Calculated properties

wurtzite AlN (space group P63mc), lithium atom occupying an aluminum lattice site paired with a zinc atom occupying an aluminum lattice site, charge -1, spin 1, about Cs symmetry, nucleus: N with 3 Al at 1.83 to 1.85 Å and 1 Li at 1.93 Å, 3.41 Å from the atom with the most spin, mean of 2 alike
functional: HSE
isotropic ¹⁴N hyperfine coupling a: 2.10 MHz
axial ¹⁴N hyperfine coupling b (A∥ = a + 2b): 1.10 MHz
quadrupole coupling eQVzz/h of ¹⁴N: -0.53 MHz
field-gradient asymmetry η: 0.32
net spin on the atom (in its Voronoi cell): 0.052 electrons
net s spin on the atom (in its PAW sphere): 0.002 electrons

wurtzite GaN (space group P63mc), B on Ga's site next to interstitial Ga, charge 0, spin 1/2, about Cs symmetry, nucleus: N with 4 Ga at 1.94 to 1.95 Å, 3.74 Å from the atom with the most spin, mean of 2 alike
functional: DD-PBE0 on HSE06 geometries
isotropic ¹⁴N hyperfine coupling a: 9.63 MHz
axial ¹⁴N hyperfine coupling b (A∥ = a + 2b): 1.36 MHz
quadrupole coupling eQVzz/h of ¹⁴N: 0.46 MHz
net spin on the atom (in its Voronoi cell): 0.027 electrons